r2SCAN meta-GGA run on Ba3CaZn4Sn4 [C2/m, No. 12] (remark: doubtful: it includes the strain energy of another functional's geometry) finished: BaZnSn–CaZnSn mixing energy (P63/mmc endmembers as reference) = 14.26 meV/atom